{"compound": "copper germanium telluride", "space_group": "Imm2", "method": "r2SCAN+rVV10", "root-mean-square displacement of Cu along one axis at 0 K [Å]": 0.051, "root-mean-square displacement of Ge along one axis at 0 K [Å]": 0.044, "root-mean-square displacement of Te along one axis at 0 K [Å]": 0.039}
{"compound": "TeS", "space_group": "P1", "method": "r2SCAN+rVV10", "root-mean-square displacement of Te along one axis at 0 K [Å]": 0.045, "root-mean-square displacement of S along one axis at 0 K [Å]": 0.061}
{"compound": "Cu2HgSiTe2Se2", "space_group": "Fmm2", "method": "r2SCAN+rVV10", "root-mean-square displacement of Cu along one axis at 0 K [Å]": 0.054, "root-mean-square displacement of Hg along one axis at 0 K [Å]": 0.047, "root-mean-square displacement of Si along one axis at 0 K [Å]": 0.050, "root-mean-square displacement of Te along one axis at 0 K [Å]": 0.039, "root-mean-square displacement of Se along one axis at 0 K [Å]": 0.044}
{"compound": "MnIn2Se2S2", "space_group": "C2", "method": "r2SCAN+rVV10", "root-mean-square displacement of Mn along one axis at 0 K [Å]": 0.052, "root-mean-square displacement of In along one axis at 0 K [Å]": 0.043, "root-mean-square displacement of Se along one axis at 0 K [Å]": 0.046, "root-mean-square displacement of S along one axis at 0 K [Å]": 0.055}
{"compound": "InAl4S7", "space_group": "Pmn21", "method": "r2SCAN", "root-mean-square displacement of In along one axis at 0 K [Å]": 0.049, "root-mean-square displacement of Al along one axis at 0 K [Å]": 0.053, "root-mean-square displacement of S along one axis at 0 K [Å]": 0.056}
{"compound": "ordered Mg0.5Cd0.5Te0.75Se0.25", "space_group": "C2", "method": "r2SCAN+rVV10", "root-mean-square displacement of Mg along one axis at 0 K [Å]": 0.063, "root-mean-square displacement of Cd along one axis at 0 K [Å]": 0.048, "root-mean-square displacement of Te along one axis at 0 K [Å]": 0.043, "root-mean-square displacement of Se along one axis at 0 K [Å]": 0.047}
{"compound": "tavorite-type vanadium fluorophosphate", "method": "r2SCAN+U", "root-mean-square displacement of V along one axis at 0 K [Å]": 0.038, "root-mean-square displacement of P along one axis at 0 K [Å]": 0.040, "root-mean-square displacement of O along one axis at 0 K [Å]": 0.057, "root-mean-square displacement of F along one axis at 0 K [Å]": 0.060}
{"compound": "RuIrF6", "space_group": "P312", "method": "r2SCAN", "root-mean-square displacement of Ru along one axis at 0 K [Å]": 0.032, "root-mean-square displacement of Ir along one axis at 0 K [Å]": 0.027, "root-mean-square displacement of F along one axis at 0 K [Å]": 0.059}
{"compound": "SrAg2SnSe4", "space_group": "I222", "method": "r2SCAN+rVV10", "root-mean-square displacement of Ag along one axis at 0 K [Å]": 0.054, "root-mean-square displacement of Sr along one axis at 0 K [Å]": 0.053, "root-mean-square displacement of Sn along one axis at 0 K [Å]": 0.040, "root-mean-square displacement of Se along one axis at 0 K [Å]": 0.048}
{"compound": "cubic strontium nickelate", "method": "r2SCAN+U", "root-mean-square displacement of Sr along one axis at 0 K [Å]": 0.040, "root-mean-square displacement of Ni along one axis at 0 K [Å]": 0.037, "root-mean-square displacement of O along one axis at 0 K [Å]": 0.070}
{"compound": "PrBS3", "space_group": "Pna21", "method": "r2SCAN", "root-mean-square displacement of Pr along one axis at 0 K [Å]": 0.037, "root-mean-square displacement of B along one axis at 0 K [Å]": 0.061, "root-mean-square displacement of S along one axis at 0 K [Å]": 0.054}
{"compound": "CaNb3O8", "space_group": "Cm", "method": "r2SCAN", "root-mean-square displacement of Ca along one axis at 0 K [Å]": 0.045, "root-mean-square displacement of Nb along one axis at 0 K [Å]": 0.034, "root-mean-square displacement of O along one axis at 0 K [Å]": 0.061}
{"compound": "alpha-AgVO3", "space_group": "C2/c", "method": "r2SCAN", "root-mean-square displacement of Ag along one axis at 0 K [Å]": 0.052, "root-mean-square displacement of V along one axis at 0 K [Å]": 0.046, "root-mean-square displacement of O along one axis at 0 K [Å]": 0.070}
{"compound": "mercury monoxide", "space_group": "P3221", "method": "r2SCAN+rVV10", "root-mean-square displacement of Hg along one axis at 0 K [Å]": 0.038, "root-mean-square displacement of O along one axis at 0 K [Å]": 0.066}
{"compound": "CoCrS2", "space_group": "P-4m2", "method": "r2SCAN+rVV10", "root-mean-square displacement of Co along one axis at 0 K [Å]": 0.045, "root-mean-square displacement of Cr along one axis at 0 K [Å]": 0.044, "root-mean-square displacement of S along one axis at 0 K [Å]": 0.051}
{"compound": "Ag2MgSiSe3S", "space_group": "Cm", "method": "r2SCAN", "root-mean-square displacement of Ag along one axis at 0 K [Å]": 0.057, "root-mean-square displacement of Mg along one axis at 0 K [Å]": 0.064, "root-mean-square displacement of Si along one axis at 0 K [Å]": 0.050, "root-mean-square displacement of Se along one axis at 0 K [Å]": 0.047, "root-mean-square displacement of S along one axis at 0 K [Å]": 0.055}
{"compound": "AgCuHgSiS4", "space_group": "I-4", "method": "r2SCAN", "root-mean-square displacement of Ag along one axis at 0 K [Å]": 0.054, "root-mean-square displacement of Cu along one axis at 0 K [Å]": 0.055, "root-mean-square displacement of Hg along one axis at 0 K [Å]": 0.046, "root-mean-square displacement of Si along one axis at 0 K [Å]": 0.048, "root-mean-square displacement of S along one axis at 0 K [Å]": 0.052}
{"compound": "V2MoSiO6", "space_group": "P1", "method": "r2SCAN+U", "root-mean-square displacement of V along one axis at 0 K [Å]": 0.037, "root-mean-square displacement of Mo along one axis at 0 K [Å]": 0.031, "root-mean-square displacement of Si along one axis at 0 K [Å]": 0.040, "root-mean-square displacement of O along one axis at 0 K [Å]": 0.050}
{"compound": "InGa2As3", "space_group": "Cc", "method": "r2SCAN+rVV10", "root-mean-square displacement of In along one axis at 0 K [Å]": 0.040, "root-mean-square displacement of Ga along one axis at 0 K [Å]": 0.043, "root-mean-square displacement of As along one axis at 0 K [Å]": 0.041}
{"compound": "RbWO(P2O7)", "space_group": "P21/c", "method": "r2SCAN+U", "root-mean-square displacement of Rb along one axis at 0 K [Å]": 0.054, "root-mean-square displacement of W along one axis at 0 K [Å]": 0.030, "root-mean-square displacement of P along one axis at 0 K [Å]": 0.040, "root-mean-square displacement of O along one axis at 0 K [Å]": 0.062}